Computed values

formula	symmetry	system	theory	remark	result
Pb2Ti4O9F2	C2/m, #12	+1% biaxial strain in the (010) plane	PET-OMat-S (machine-learned potential)	-	strain energy E_s 1.208 meV per atom; average of the two in-plane principal stresses (tension taken as positive) 1.476 GPa
antifluorite K2SnCl6	-	-2.25% uniaxial strain along [110], other dimensions held	GGA-PBEsol	-	strain energy E_s 1.958 meV per atom; uniaxial stress (+ tensile, − compressive) -0.723 GPa
A15 Mo3Pt	Pm-3n	+1% biaxial strain in the (001) plane	MEAM (force field)	-	strain energy E_s 5.662 meV per atom; average of the two in-plane principal stresses (tension taken as positive) 6.337 GPa
HgAsSb	P3m1, #156	+1% biaxial strain in the (0001) plane	HSE	doubtful	strain energy E_s 1.009 meV per atom
In2Ga4AlSb7	R3m, #160	+3% biaxial strain in the (11-20) plane	PET-MAD-S 1.6 (machine-learned potential)	-	strain energy E_s 15.89 meV per atom; average of the two in-plane principal stresses (tension taken as positive) 2.675 GPa
Bi4Te4SeS	P2/m, #10	-2.25% uniaxial strain along [010]	r2SCAN+D3(BJ)	-	strain energy E_s 3.252 meV per atom; uniaxial stress (+ tensile, − compressive) -1.421 GPa
Ag2CdGeTe4	I-42m, #121	-4.5% uniaxial strain along [100], other dimensions held	GGA-PBEsol	-	strain energy E_s 12.21 meV per atom; uniaxial stress (+ tensile, − compressive) -2.815 GPa
ordered Hg0.75Zn0.25Se	Amm2, #38	+1% biaxial strain in the (100) plane	SOGGA	-	strain energy E_s 1.334 meV per atom; average of the two in-plane principal stresses (tension taken as positive) 0.830 GPa
orthorhombic Bi2Se3	Pnma, #62	+1.5% biaxial strain in the (001) plane, other dimensions held	GFN1-xTB (tight binding)	doubtful: it relaxed to a cell whose proportions differ from the given one's by over 8%	strain energy E_s 4.901 meV per atom; average of the two in-plane principal stresses (tension taken as positive) 1.948 GPa
Hf4TiNbN6	P3m1, #156	+5.4% shear strain between [0001] and [1-100]	PET-OMat-S (machine-learned potential)	-	strain energy E_s 18.44 meV per atom; σ_shear 9.917 GPa
AgCuHgGeS4	I-4, #82	-1% uniaxial strain along [100]	PET-MAD-S 1.6 (machine-learned potential)	-	strain energy E_s 0.163 meV per atom; uniaxial stress (+ tensile, − compressive) -0.283 GPa
V2FeCo3	C2, #5	+1.5% biaxial strain in the (001) plane	GGA-PBEsol	doubtful	strain energy E_s 6.422 meV per atom
Co7Pt	Fm-3m, #225	+3% biaxial strain in the (001) plane, other dimensions held	GGA-PBEsol	doubtful	strain energy E_s 30.75 meV per atom
Se2S	P1	-1.2% biaxial strain in the (001) plane	r2SCAN+rVV10	-	strain energy E_s 0.767 meV per atom; average of the two in-plane principal stresses (tension taken as positive) -0.272 GPa
ordered Ge2.5Si1.5C3	Cm, #8	-1% biaxial strain in the (001) plane	PET-OMat-S (machine-learned potential)	-	strain energy E_s 2.489 meV per atom; average of the two in-plane principal stresses (tension taken as positive) -3.068 GPa
Ta12RhAuSb2	Pmm2	-0.8% biaxial strain in the (001) plane	SevenNet-l3i5 (machine-learned potential)	-	strain energy E_s 2.481 meV per atom; average of the two in-plane principal stresses (tension taken as positive) -2.719 GPa
Cr4Cu2CN	Pmm2, #25	+1.5% uniaxial strain along [001], other dimensions held	PET-OMat-S (machine-learned potential)	-	strain energy E_s 1.432 meV per atom; uniaxial stress (+ tensile, − compressive) 2.820 GPa
high quartz (SiO2)	-	+0.8% uniaxial strain along [0001]	r²SCAN	-	strain energy E_s 0.272 meV per atom; uniaxial stress (+ tensile, − compressive) 0.861 GPa
C4H9N	P2_1/c, #14	+4.5% shear strain between [100] and [010]	PET-OMat-S+D3(BJ) (machine-learned potential)	-	strain energy E_s 0.526 meV per atom; σ_shear 0.321 GPa
MnPt7Si2	I4/mmm	-1% uniaxial strain along [001]	PET-OMat-S (machine-learned potential)	-	strain energy E_s 0.888 meV per atom; uniaxial stress (+ tensile, − compressive) -1.845 GPa
ordered Zr0.5Ti0.5N	C2, #5	-1.5% biaxial strain in the (010) plane	PET-MAD-S 1.6 (machine-learned potential)	-	strain energy E_s 6.857 meV per atom; average of the two in-plane principal stresses (tension taken as positive) -6.994 GPa
Ge2Sb4SeTe7	Pm, #6	+1.12% shear strain between [010] and [001]	r2SCAN+rVV10	-	strain energy E_s 0.213 meV per atom; σ_shear 0.195 GPa
Ti3VB4	Cm	-0.75% uniaxial strain along [100]	SevenNet-l3i5 (machine-learned potential)	-	strain energy E_s 0.480 meV per atom; uniaxial stress (+ tensile, − compressive) -2.022 GPa
GeSi3C3Sn	P3m1	-3% uniaxial strain along [0001], other dimensions held	rMS-RPBEl	doubtful	strain energy E_s 13.99 meV per atom